DFT results

formula  symmetry  system  functional  remark  result
HgTi2Br4  C2/m, #12  neutral vacant Ti site, cell size N_atoms = 28  PBEsol  doubtful  cell spin magnetic moment 2 μ_B; maximum local spin moment 0.497 μ_B
Sn3In3Au3Pd  P3m1, #156  -  HSE06  doubtful  density of states within about 0.4 eV of the Fermi energy 0.273 states/eV per atom
Pb3GeTe12  I4/mmm, #139  -  r2SCAN  doubtful: the cell and its end members may not have kept one structure  energy relative to the composition-weighted average of PbTe3 and GeTe3 in their P4/mmm forms 1.885 meV atom⁻¹
BiPdMg4  C2/c, #15  (001) surface plane, 5.3 Å thin film  TM  -  vacuum work function 3.92 eV
AgBaF6  C2/m, #12  (010) surface plane, 11.5 Å thin film  PBEsol  -  vacuum work function 7.75 eV
YbRu2Ge2  I4/mmm  (100) surface, 6.3 Å film  LDA  -  vacuum work function 4.51 eV
InZn3Ca2  Cm, #8  Ga substitutional on In, 1/4 substitution  HSE06  -  ΔE_sub -0.06 eV
Ba2SeTe  Pmmn  (010) surface, 10.2 Å film  HSE06  -  ionisation energy 4.62 eV